DFT results

| compound | system | functional | remark | peak value of the total electron ionisation cross-section Q_ion [Å²] | incident electron energy at maximum ionization cross section [eV] |
|---|---|---|---|---|---|
| gaseous IrF(CO)3 | name: tricarbonylfluoroiridium | binary-encounter-Bethe (BEB) theory on Hartree-Fock orbitals with an ωB97M-V threshold | not checked against measurements; Hartree-Fock's electronic state may differ from DFT's | 13.5 | 96 |
| gaseous CClBr2 | name: dibromochloromethyl radical | binary-encounter-Bethe (BEB) theory on Hartree-Fock orbitals with an ωB97M-V threshold | not checked against measurements | 12.3 | 67 |
| gaseous Cu(acac)(SMe2) | name: (acetylacetonato)(dimethyl sulfide)copper | binary-encounter-Bethe (BEB) theory on Hartree-Fock orbitals with an ωB97M-V threshold | not checked against measurements; its ionization threshold is unsure; Hartree-Fock's electronic state may differ from DFT's | 25.1 | 88 |
| gaseous ZnH(hmds) | name: (bis(trimethylsilyl)amido)hydridozinc | binary-encounter-Bethe (BEB) theory on Hartree-Fock orbitals with an ωB97M-V threshold | not checked against measurements | 28.2 | 74 |
| gaseous HfF(OH)2 | name: fluorodihydroxohafnium | binary-encounter-Bethe (BEB) theory on Hartree-Fock orbitals with an ωB97M-V threshold | not checked against measurements; Hartree-Fock's electronic state may differ from DFT's | 8.50 | 92 |
| gaseous Ru(O)H | name: hydridooxoruthenium | binary-encounter-Bethe (BEB) theory on Hartree-Fock orbitals with an ωB97M-V threshold | not checked against measurements; Hartree-Fock's electronic state may differ from DFT's | 6.61 | 82 |
| gaseous ZrF3(NMe2) | name: (dimethylamido)trifluorozirconium | binary-encounter-Bethe (BEB) theory on Hartree-Fock orbitals with an ωB97M-V threshold | not checked against measurements; Hartree-Fock's electronic state may differ from DFT's | 13.1 | 96 |
| gaseous Rh(allyl)2 | name: bis(allyl)rhodium | binary-encounter-Bethe (BEB) theory on Hartree-Fock orbitals with an ωB97M-V threshold | not checked against measurements; its ionization threshold is unsure; Hartree-Fock's electronic state may differ from DFT's | 20.2 | 75 |
| gaseous SnH2(tBu) | name: (tert-butyl)dihydridotin | binary-encounter-Bethe (BEB) theory on Hartree-Fock orbitals with an ωB97M-V threshold | not checked against measurements | 15.6 | 66 |
| gaseous MoH2 | name: molybdenum dihydride | binary-encounter-Bethe (BEB) theory on Hartree-Fock orbitals with an ωB97M-V threshold | not checked against measurements; Hartree-Fock's electronic state may differ from DFT's | 6.77 | 62 |
| gaseous RuF2 | name: ruthenium difluoride | binary-encounter-Bethe (BEB) theory on Hartree-Fock orbitals with an ωB97M-V threshold | not checked against measurements; Hartree-Fock's electronic state may differ from DFT's | 6.28 | 108 |
| gaseous FeCp(NH2) | name: amido(cyclopentadienyl)iron | binary-encounter-Bethe (BEB) theory on Hartree-Fock orbitals with an ωB97M-V threshold | not checked against measurements; its ionization threshold is unsure; Hartree-Fock's electronic state may differ from DFT's | 16.4 | 78 |
| gaseous SeF4 | name: selenium tetrafluoride | binary-encounter-Bethe (BEB) theory on Hartree-Fock orbitals with an ωB97M-V threshold | not checked against measurements | 6.51 | 119 |
| gaseous CHClI2 | name: chlorodiiodomethane | binary-encounter-Bethe (BEB) theory on Hartree-Fock orbitals with an ωB97M-V threshold | not checked against measurements | 15.3 | 60 |
| gaseous TaOCl3 | name: trichlorooxotantalum | binary-encounter-Bethe (BEB) theory on Hartree-Fock orbitals with an ωB97M-V threshold | not checked against measurements; Hartree-Fock's electronic state may differ from DFT's | 13.5 | 78 |
| gaseous BHF2 | name: difluoroborane | binary-encounter-Bethe (BEB) theory on Hartree-Fock orbitals with an ωB97M-V threshold | not checked against measurements | 3.69 | 112 |